DFT results

## BaSrHfS$_{4}$ (space group P2$_{1}$/m)
mBJ results
calculated smallest direct gap: 3.421 eV

## HgCN$_{2}$ (space group P2$_{1}$/c), uniaxially strained by -2.4% along [001]
HSE06 results
calculated smallest direct gap: 3.367 eV

## BaSr$_{3}$O$_{4}$ (space group Pm$\bar{3}$m), under biaxial strain of -2% in the (001) plane
HISS results
calculated smallest direct gap: 4.341 eV
energy relative to the unstrained cell: 9.404 meV/atom
mean in-plane stress, positive in tension: -4.385 GPa

## rhombohedral perovskite KNbO$_{3}$, uniaxially strained by +1.5% along [11$\bar{2}$0]
HSE06 results
calculated smallest direct gap: 4.454 eV

## Sr2Pb4Te5S (space group C2/m), on the lattice of Sr2Sn4Te5S
PBEsol results
calculated smallest direct gap: 1.158 eV

## SrCaS$_{2}$ (space group P4/mmm), (001) biaxial strain, ε$_{∥}$ = +3%, ε$_{⊥}$ = 0
WC results
calculated smallest direct gap: 2.344 eV

## AlB$_{2}$N$_{3}$ (space group I$\bar{4}$m2), 6 GPa
PBE0-1/3 results
calculated smallest direct gap: 6.521 eV

## LiO2Cl (space group Cmcm)
BEEF-vdW results
calculated smallest direct gap: 3.231 eV

## Al$_{2}$S$_{3}$ (space group Imm2), with the lattice vectors of Al$_{2}$Se$_{3}$
DSH results
calculated smallest direct gap: 4.073 eV
measured: unstrained Al2S3 (P61): band gap = 4.1 eV

## Sc$_{2}$SiO$_{5}$ (space group I4$_{1}$/amd)
HSE06 results
calculated smallest direct gap: 4.620 eV

## BaZrAs2O8 (space group C2/m)
r²SCAN results
calculated smallest direct gap: 4.507 eV

## NaO$_{2}$Cl (space group C2/c), uniaxially strained by +0.5% along [001]
DD-RSH-CAM results
calculated smallest direct gap: 7.276 eV

## Li$_{3}$PSe$_{4}$ (space group I$\bar{4}$2m)
HISS results
calculated smallest direct gap: 3.478 eV

## LiSrN (space group P4$_{2}$/mmc)
HSE03 results
calculated smallest direct gap: 1.567 eV

## Au$_{2}$In$_{2}$TeSe$_{3}$ (space group C2)
B1WC results
calculated smallest direct gap: 1.517 eV

## Sn$_{2}$SeS$_{3}$ (space group R$\bar{3}$m), under biaxial strain of -1.2% in the (0001) plane
r²SCAN results
calculated smallest direct gap: 1.106 eV